| compound | space group | expt. | functional | modulus of rigidity [GPa] | Young modulus [GPa] | ν | density ρ [g/cm^3] | bulk modulus of elasticity [GPa] | universal elastic anisotropy (AU) |
|---|---|---|---|---|---|---|---|---|---|
| ScTiCoRu | F-43m | - | r2SCAN | 76.3 | 197 | 0.29 | 7.10 | 158 | 0.09 |
| WTeO6 | No. 148 | - | r2SCAN | 109 | 226 | 0.03 | 6.95 | 69.4 | 2.3 |
| Ca3Au4Al7 | No. 12 | - | r2SCAN | 42.5 | 109 | 0.29 | 6.69 | 85.0 | 0.44 |
| SrRhSi | P213 | - | r2SCAN | 11.6 | 33.3 | 0.43 | 5.36 | 81.3 | 0.96 |
| Ba2NF | Fd-3m | - | r2SCAN | 27.5 | 70.4 | 0.28 | 5.58 | 53.4 | 0.09 |
| PdSbAs | No. 198 | - | r2SCAN | 47.1 | 123 | 0.31 | 8.13 | 108 | 0.62 |
| Ba2Pd3ZnGa4 | No. 115 | - | r2SCAN | 12.6 | 35.6 | 0.41 | 7.26 | 69.1 | 8.4 |
| Ti4Mo5 | No. 12 | - | r2SCAN | 49.3 | 136 | 0.38 | 7.81 | 185 | 2.2 |
| SrCa2Al | P4/mmm | - | r2SCAN | 14.9 | 36.3 | 0.22 | 2.19 | 21.7 | 0.35 |
| Y6RhAg5 | No. 65 | - | r2SCAN | 28.2 | 75.5 | 0.34 | 7.03 | 77.4 | 0.10 |
| Fe(C4H4N8)(SCN)2·2H2O | No. 2 | - | r2SCAN+rVV10 | 15.9 | 40.1 | 0.26 | 1.95 | 15.0 | 12 |
| CuCd2InS4 | No. 121 | - | r2SCAN | 21.2 | 57.5 | 0.36 | 4.75 | 66.1 | 1.2 |
| selenium tetrafluoride | No. 19 | - | r2SCAN+rVV10 | 3.8 | 10.5 | 0.37 | 3.54 | 12.4 | 3.4 |
| V5Mn4Pd | P4/mmm | - | r2SCAN | 66.1 | 163 | 0.23 | 7.09 | 99.4 | 0.49 |
| CaLaPt | No. 123 | - | r2SCAN | 20.8 | 54.9 | 0.32 | 6.22 | 50.4 | 0.95 |
| Mg3PdZn8 | No. 160 | - | r2SCAN | 51.2 | 129 | 0.26 | 6.36 | 88.7 | 0.16 |
| YIrAl | No. 62 | - | r2SCAN | 40.7 | 111 | 0.36 | 8.93 | 129 | 0.74 |
| ordered Mg0.5Zn0.5Ir2Ga | No. 123 | - | r2SCAN | 110 | 284 | 0.29 | 15 | 225 | 0.06 |
| BaSr2PdO5 | No. 71 | - | r2SCAN | 60.2 | 153 | 0.27 | 6.03 | 111 | 0.88 |
| antifluorite dipotassium oxide | - | density = 2.32 g/cm³ (cubic, 298 K) | r2SCAN | 14.8 | 38.7 | 0.30 | 2.43 | 32.5 | 1.2 |
| BaSrPd2As4 | Amm2 | - | r2SCAN | 28.9 | 76.7 | 0.33 | 6.69 | 73.0 | 0.43 |
| MoRhPt2 | I-4m2 | - | r2SCAN | 128 | 335 | 0.31 | 16.5 | 292 | 0.67 |
| Ho3Mn3Ga2Si | No. 189 | - | r2SCAN | 56.0 | 136 | 0.21 | 7.76 | 78.5 | 0.52 |
| MgZr3PdPt2Al2 | No. 38 | - | r2SCAN | 46.2 | 125 | 0.36 | 8.64 | 145 | 3.9 |